Crystal; Case; Method; Remark; log10 of the reactive sticking coefficient at 300 °C, neglecting site blocking by the layer
the reaction H2O* → OH* + H* on Ru(10-15) precovered with 2.2 tmm per nm²; 1.35 nm² cell, tmm: trimethylenemethane; harmonic transition-state theory on r²SCAN+rVV10//rev-vdW-DF2; "the same calculation in rev-vdW-DF2 missed its lab check on clean surfaces' barriers; the layer has a lower arrangement that the search missed; counts from the reactant's rearranged layer; the search may have missed a lower arrangement of the layer; any barrier to entering the layer is left out"; -1.4